{"formula": "NaTb(SO₄)₂·H₂O (101̄0)", "sg": "P3₁21, trigonal", "case": "O-terminated, with 3 O beneath, from the bulk band edges", "xc": "r²SCAN", "remark": "4f levels left out", "conduction band minimum below the vacuum level [eV]": 1.37}
{"formula": "K₂SnCl₄·H₂O (001)", "sg": "Pnma, orthorhombic", "case": "terminated by half a layer of Cl, with H (out of HO), Sn, O (out of HO), H, half a layer of Cl, 2 K, 2 Cl, 2 Cl, 2 K, 2 Cl, H, HO, Sn, Sn, HO, H, 2 Cl and 2 K beneath, from the bulk band edges", "xc": "r²SCAN", "conduction band minimum below the vacuum level [eV]": 2.08}
{"formula": "MgAs2", "sg": "I4122", "case": "(100) surface, ending in As over 2 Mg, from the bulk band edges", "xc": "r²SCAN", "conduction band minimum below the vacuum level [eV]": 4.50}
{"formula": "Li₃LaAs₂ (011̄1)", "sg": "P3̄m1, trigonal", "case": "terminated by half a layer of Li, with Li and As beneath, from the bulk band edges", "xc": "r²SCAN", "conduction band minimum below the vacuum level [eV]": 2.65}
{"formula": "Ba(AsF₆)(BF₄)", "sg": "Pnma, orthorhombic", "case": "(001) slab, terminated by half a layer of F, with 2 F, As, half a layer of F and 2 F beneath, from the bulk band edges", "xc": "HSE", "conduction band minimum below the vacuum level [eV]": 3.08}
{"formula": "C₂H₂F₃KO₄S (101)", "sg": "P2₁/c, monoclinic", "case": "terminated by F (out of KHSF), with C (out of COF), half a layer of F, OF (out of COF), H, C, 2 O, O, KHSF, KHS (out of KHSF) and O beneath, from the bulk band edges", "xc": "HSE", "conduction band minimum below the vacuum level [eV]": 0.63}
{"formula": "Ba₃Cu₃Sc₄O₁₂ (100)", "sg": "I4/mcm, tetragonal", "case": "terminated by 2 O, with Cu beneath, from the bulk band edges", "xc": "HSE", "conduction band minimum below the vacuum level [eV]": 4.02}
{"formula": "tetragonal sodium alanate (112)", "case": "H-terminated, with H beneath, from the bulk band edges", "xc": "HSE", "conduction band minimum below the vacuum level [eV]": 1.61}
{"formula": "cubic potassium hexabromostannate (110)", "sg": "Fm3̄m, cubic", "case": "terminated by half a layer of Br, with K₂SnBr₂ beneath, from the bulk band edges", "xc": "r2SCAN+rVV10", "conduction band minimum below the vacuum level [eV]": 5.49}
{"formula": "Cs₂Al₂As₂O₇ (110)", "sg": "Imm2, orthorhombic", "case": "terminated by half a layer of CsO₂, with As beneath, from the bulk band edges", "xc": "HSE", "conduction band minimum below the vacuum level [eV]": 1.35}
{"formula": "Sr₆Te₃SeS₂ (010)", "sg": "C2/m, monoclinic", "case": "Sr₂TeS-terminated, with Sr₂TeSe beneath, from the bulk band edges", "xc": "HSE", "conduction band minimum below the vacuum level [eV]": 2.22}
{"formula": "chalcopyrite BeGeAs₂ (001)", "case": "terminated by half a layer of As, with BeGe beneath, from the bulk band edges", "xc": "HSE", "conduction band minimum below the vacuum level [eV]": 4.20}
{"formula": "Be₂GeSiAs₄ (110)", "sg": "I4̄, tetragonal", "case": "As-terminated, with BeSi beneath, from the bulk band edges", "xc": "HSE", "conduction band minimum below the vacuum level [eV]": 4.24}
{"formula": "Bi2Se3", "sg": "C2/m", "case": "(100) surface, ending in Se over Bi and Se, from the bulk band edges", "xc": "r2SCAN+rVV10", "conduction band minimum below the vacuum level [eV]": 4.97}
{"formula": "ZnGaON (110)", "sg": "Pca2₁, orthorhombic", "case": "ZnO-terminated, with GaN beneath, from the bulk band edges", "xc": "r²SCAN", "conduction band minimum below the vacuum level [eV]": 4.34}
{"formula": "Sr₂Si₅N₈ (001)", "sg": "Pmn2₁, orthorhombic", "case": "Si-terminated, with Sr beneath, from the bulk band edges", "xc": "r²SCAN", "conduction band minimum below the vacuum level [eV]": 0.09}
{"formula": "BaMgNiF6", "sg": "P-31c", "case": "(10-11) surface, ending in F over Ni and F, from the bulk band edges", "xc": "HSE", "conduction band minimum below the vacuum level [eV]": 1.47}
{"formula": "zinc-blende magnesium sulfide (110)", "case": "MgS-terminated, with MgS beneath, from the bulk band edges", "xc": "r²SCAN", "conduction band minimum below the vacuum level [eV]": 2.68}
{"formula": "MnSn₄Te₅ (110)", "sg": "I4, tetragonal", "case": "Sn-terminated, with Te beneath, from the bulk band edges", "xc": "r2SCAN+rVV10", "conduction band minimum below the vacuum level [eV]": 3.99}
{"formula": "BaAl₄Sb₂O₁₂ (101)", "sg": "I4/m, tetragonal", "case": "Al-terminated, with 2 O beneath, from the bulk band edges", "xc": "r²SCAN", "conduction band minimum below the vacuum level [eV]": 1.96}
{"formula": "BiMnS₂Cl (101)", "sg": "Pnma, orthorhombic", "case": "Cl-terminated, with S beneath, from the bulk band edges", "xc": "HSE", "conduction band minimum below the vacuum level [eV]": 3.80}
{"formula": "LaAsO₃ (001)", "sg": "P2₁/m, monoclinic", "case": "O-terminated, with As beneath, from the bulk band edges", "xc": "HSE", "conduction band minimum below the vacuum level [eV]": 1.95}
{"formula": "Ge₃(PO₄)F₃ (101̄0)", "sg": "R3, rhombohedral", "case": "terminated by half a layer of F, with Ge (out of GeF), GeO (out of Ge₂O) and O beneath, from the bulk band edges", "xc": "HSE", "conduction band minimum below the vacuum level [eV]": 2.19}
{"formula": "GaSbO4", "sg": "Cmmm", "case": "(010) surface, ending in O over GaSbO2, from the bulk band edges", "xc": "HSE", "conduction band minimum below the vacuum level [eV]": 6.02}
{"formula": "pyrochlore indium disilicate (110)", "case": "terminated by half a layer of InSi, with 2 O beneath, from the bulk band edges", "xc": "r²SCAN", "conduction band minimum below the vacuum level [eV]": 3.72}
{"formula": "RbSm3F10", "sg": "Fm-3m", "case": "(110) surface, ending in F (out of 5 F) over 2 F, 2 Sm, 4 F (out of 5 F) and Rb2Sm2F6, from the bulk band edges", "xc": "HSE", "remark": "4f levels left out", "conduction band minimum below the vacuum level [eV]": -0.10}
{"formula": "SnGeF₆ (111)", "sg": "Fm3̄m, cubic", "case": "terminated by half a layer of Sn, with 3 F beneath, from the bulk band edges", "xc": "HSE", "conduction band minimum below the vacuum level [eV]": 2.76}
{"formula": "potassium tetrafluoroargentate(II)", "sg": "P2₁/c, monoclinic", "case": "(010) slab, F-terminated, with K beneath, from the bulk band edges", "xc": "r²SCAN", "conduction band minimum below the vacuum level [eV]": 4.12}
{"formula": "Ta₄Rh₅Sb₅ (110)", "sg": "I4̄, tetragonal", "case": "Sb-terminated, with Rh beneath, from the bulk band edges", "xc": "r²SCAN", "conduction band minimum below the vacuum level [eV]": 3.78}
{"formula": "Cu₂ZnSiTeSe₃ (111̄)", "sg": "Cm, monoclinic", "case": "terminated by half a layer of Zn, with Se beneath, from the bulk band edges", "xc": "HSE", "conduction band minimum below the vacuum level [eV]": 4.17}
{"formula": "silica (110)", "sg": "I4̄3m, cubic", "case": "terminated by half a layer of O, with 2 Si beneath, from the bulk band edges", "xc": "r²SCAN", "conduction band minimum below the vacuum level [eV]": 4.23, "experiment": "SiO2 (amorphous): electron affinity = 0.9 eV (298 K)"}
{"formula": "MnNb₃O₆ (101̄)", "sg": "C2/m, monoclinic", "case": "terminated by 4 O, with half a layer of Mn and Nb beneath, from the bulk band edges", "xc": "r²SCAN", "conduction band minimum below the vacuum level [eV]": 3.72}